At the r2SCAN+rVV10 level, triclinic RuMo₂Se₄ in P-1 (temperature: 780, grain: 50) shows a phonon thermal conductivity κ_ph in the direction where it is highest, from the Boltzmann equation with r2SCAN at 780 K of 4.13 W m-1 K-1, a mean κ_lat at 780 K with no phonon–isotope scattering (r2SCAN phonon BTE) of 3.80 W m-1 K-1, a fractional four-phonon contribution to the inverse lifetime of heat-carrying phonons at 780 K from Boltzmann transport theory at the r2SCAN level of 4.4 %, a thermal-conductivity-weighted median phonon mean free path at 780 K from r2SCAN BTE calculations of 55.8 nm, a κ_L along a at 780 K (BTE, r2SCAN) of 3.98 W m-1 K-1 and a b-axis lattice thermal conductivity at 780 K from the Boltzmann transport equation with r2SCAN of 3.92 W m-1 K-1.